Simulation summary

A sulfur-for-oxygen substitution complexed with a strontium-for-hafnium substitution in monoclinic HfO₂ (lowest formation energy configuration for each q) was studied in HSE06 (remark: not checked against measurements), where its lowest of the three principal elastic dipole components, charge +2, Fermi level pinned to the VBM (positive = lattice dilation) equals 17.6 eV, its intermediate principal value of the elastic dipole tensor (positive = expansive) for charge state +2, Fermi level at the VBM equals 26.5 eV and its maximum eigenvalue of the elastic dipole tensor Pij for q = +2 and EF = E_VBM (positive = expansive) equals 30.7 eV.
A chlorine-for-oxygen substitution complexed with a germanium-for-aluminum substitution in α-Al₂O₃ (R-3c) (lowest formation energy configuration for each q) was studied in DD-r²SCAN (remark: not checked against measurements), where its lowest principal value of the force dipole tensor at defect charge q = 0 (positive when it dilates the crystal) equals 27.2 eV, its middle principal value of the elastic dipole tensor Pij at q = 0 (positive = expands the crystal) equals 38.9 eV and its largest principal value of the elastic dipole tensor in charge state 0 (positive for lattice expansion) equals 47.0 eV.
Within DD-r²SCAN, a strontium-for-zirconium substitution complexed with a missing oxygen atom in monoclinic ZrO₂ (lowest formation energy configuration for each q) (remark: the supercell may bias an open shell's anisotropy; not checked against measurements) is found to have a lowest of the three principal elastic dipole components, charge -1, Fermi level pinned to the VBM (positive = lattice dilation) of 5.4 eV, an intermediate principal value of the elastic dipole tensor (positive = expansive) for charge state -1, Fermi level at the VBM of 10.8 eV and a maximum eigenvalue of the elastic dipole tensor Pij for q = -1 and EF = E_VBM (positive = expansive) of 17.7 eV.